Q: What does r²SCAN shifted to the HSE06 gap give for 57R-SiC?
A: The refractive index at long wavelengths is 2.50, the electronic permittivity is 6.24, the refractive index at 589 nm is 2.57, the birefringence at long wavelengths is 0.032, the birefringence at 589 nm is 0.040 and the Abbe number is 31.
In the lab, SiC (2H, P63mc) shows a refractive index of 2.6686 (at 500 nm). In the lab, SiC (phase not stated) shows an electronic permittivity of 6.7 (table mostly at 300 K) and a size of the birefringence of 0.043 (visible).

Q: What does DFT (r2SCAN) give for NaMg4(AsO4)3 (I-42d)?
A: The nearest neighbours (As–O) is 1.69 Å, the nearest neighbours (Mg–O) is 2.02 Å and the nearest neighbours (Na–O) is 2.32 Å.

Task: estimate the r²SCAN+rVV10 result for HgSr₂Sb₂ (#36).
Answer: calculated least direct gap with spin-orbit coupling 0.24 eV

Q: What does r²SCAN+rVV10 give for Th₂CeNa₃Te₆ (#12)?
A: The field gradient Vzz (Th) is -2.48 ×10²¹ V/m², the field gradient's asymmetry (Th) is 0.02, the quadrupole coupling size (Th) is 186 MHz and the highest NQR line (Th) is 55.9 MHz.

Task: estimate the r²SCAN+rVV10 result for SrLaAuTe2Se (Cmcm).
Answer: electron mass (along a) 0.31 m_e, electron mass (along b) 0.52 m_e and electron mass (along c) 0.55 m_e

Task: estimate the r²SCAN shifted to the HSE06 gap result for beta-LaB₅O₉.
Answer: refractive index at long wavelengths 1.66, electronic permittivity 2.77, refractive index at 589 nm 1.68, birefringence at long wavelengths 0.021, birefringence at 589 nm 0.022 and Abbe number 85

Task: estimate the DFT (r2SCAN) result for Tl2MgO4 (Imma).
Answer: hole mass (along c) 0.99 m_e, hole mass (along b) 3.0 m_e and hole mass (along a) 4.0 m_e

Task: estimate the hybrid DFT (HSE06) result for Tl3NiMn2F9 (P-3m1).
Answer: calculated least direct gap 4.55 eV and calculated band gap with spin-orbit coupling 4.41 eV

Task: estimate the r²SCAN+U result for FeCuF₆ (#148).
Answer: site moments (Cu) -1.20 μB and site moments (Fe) 4.02 μB

Task: estimate the r²SCAN+rVV10 result for SrCs₂Br₄ (#64).
Answer: energy above hull 39 meV/atom, cohesive energy 3.54 eV/atom and density 3.64 g/cm³

Task: estimate the r²SCAN+rVV10 result for HgGdCsTe₃ (#63).
Answer: distance to the next valence band of its spin 0.08 eV

Q: What does DFT (r2SCAN) give for AlCo₄Zr (#216)?
A: The mean Bader charge (Zr) is 1.50 e, the mean Bader charge (Co) is -0.62 e and the mean Bader charge (Al) is 0.99 e.

Task: estimate the r²SCAN+rVV10 shifted to the HSE06 gap result for AgSrSCl (#166).
Answer: onset of direct absorption at 1 per μm 2.84 eV, calculated onset above band gap 0.02 eV, onset of direct absorption at 10 per μm 4.15 eV, direct absorption at 589 nm 0.00 per μm and efficiency of an ideal solar cell 0.5 μm thick by direct absorption 6.5 %

Task: estimate the DFT (r2SCAN) result for MoNb₆Ta (#65).
Answer: width of hyperbolic range 0.00 eV and mean interband ε2 from 800 to 2500 nm 22

Q: What does DFT (r2SCAN) give for Sn₈PtLa₄ (#25)?
A: The states at the Fermi level is 0.36 per eV per atom.

Task: estimate the DFT (r2SCAN) result for Zn₂Pt₂Mg₃ (#12).
Answer: volume 15.7 Å³ per atom